{"formula": "fluorinated monoclinic HfO2(-111), with 18.3 F per nm²", "case": "one impact of a neutral 25 eV Ar atom, incident along the normal, on a line that passes 1.14 Å from F 1.0 Å above the top and 1.30 Å from Hf 0.5 Å below the top, slab at 0 K, depths below the host's highest atom, negative above it", "xc": "r2SCAN molecular dynamics", "remark": "one trajectory, not a mean", "PE gain (t = 37.3 fs) [eV]": 12.70, "PE gain (t = 56.1 fs) [eV]": 13.11, "PE gain (t = 98.1 fs) [eV]": 13.64, "PE gain (t = 116.1 fs) [eV]": 11.52, "PE gain (t = 134.1 fs) [eV]": 11.21, "PE gain (t = 170.1 fs) [eV]": 9.59}